Computed values

Q: What does TM give for SnTiSSe$_3$ (Pm)?
A: The calculated band gap is 0.00 eV.